Computed values

NaPd<sub>2</sub>S<sub>3</sub> (P-3m1, #164) by r²SCAN -> calculated direct band gap 0.98 eV
Ca<sub>3</sub>MoO<sub>6</sub> (R-3, #148), vacant Ca site by the study of a defect in HSE06 (with r2SCAN's lattice and size correction) -> donor level below the CBM (HSE06) 2.40 eV, HSE06 defect acceptor level above the VBM 1.71 eV, deepest defect level from the nearest band edge (HSE06) 1.71 eV
V<sub>3</sub>Mo<sub>13</sub> (Amm2, #38) by r²SCAN -> calculated E<sub>gap</sub> 0.00 eV
TiTa<sub>2</sub>B<sub>4</sub> (Immm, #71) by r²SCAN -> formation enthalpy -0.97 eV per atom
Ba11Sr4PdO16 (I4/mmm) by r2SCAN0 -> maximum local moment m<sub>max</sub> 1.35 μB, magnetic polarization J 0.00 T
hexagonal perovskite Ba<sub>5</sub>Ta<sub>4</sub>O<sub>15</sub> by r2SCAN, from the elastic constants -> polycrystalline longitudinal sound velocity 5.23 km/s, polycrystalline transverse sound velocity 2.91 km/s, Debye characteristic temperature from elastic data 393 K
ThSc<sub>2</sub>Fe<sub>9</sub>(11-20) surface (R-3m, #166) by r²SCAN -> E<sub>surf</sub> 2.05 J/m^2
ErSeI (Pmmn) by r2SCAN+D4 -> shear modulus 15 GPa, E 35 GPa